First-principles data

an α-In2Se3-type monolayer of AlInSe3 (Se-Al-Se-In-Se from the bottom), the polar form is the one with its fourfold metal below, uniform polarization reversal at fixed lattice, starting with the fourfold metal below and sixfold above, s is the path length over all atoms by r²SCAN+rVV10 (remark: not checked against measurements) -> out-of-plane offset of the central anion from the metals' mean height, positive upward, at s = 2.45 Å -0.10 Å, out-of-plane offset of the central anion from the metals' mean height, positive upward, at s = 2.84 Å -0.22 Å, out-of-plane offset of the central anion from the metals' mean height, positive upward, at s = 3.25 Å -0.32 Å, out-of-plane offset of the central anion from the metals' mean height, positive upward, at s = 3.64 Å -0.40 Å, out-of-plane offset of the central anion from the metals' mean height, positive upward, at s = 4 Å -0.46 Å, out-of-plane offset of the central anion from the metals' mean height, positive upward, at s = 4.36 Å -0.49 Å